tetragonal LaFeGe3 [#107], (100) facet, 8.6 Å film; DFT (PBEsol); near-Fermi-level density of states (DOS, window half-width ≈ 0.2 eV) 0.688 states/eV per atom; degree of spin polarisation around EF -38.00 %; highest spin magnetic moment among all atomic sites 1.962 μB
CsCrTe2 [R3m], neutral Cr-on-Te antisite (site 1 of 2), 28-atom cell; r2SCAN meta-GGA; net spin magnetic moment per cell 29 μB; highest spin magnetic moment among all atomic sites 4.136 μB